{"compound": "reaction MoO2(acac)2(g) → Mo(s) + 2 C2H2(g) + 6 CO(g) + 5 H2(g)", "system": "acac: acetylacetonate", "method": "ωB97M-V with measured sublimation enthalpies", "remark": "this method missed its lab check", "reaction enthalpy at 298 K [eV]": 10.43}